Simulation summary

[GW (G0W0 from PBEsol)] GeSiO₄ (Cmmm), on the lattice of HfSiO4: theoretical smallest direct gap = 2.367 eV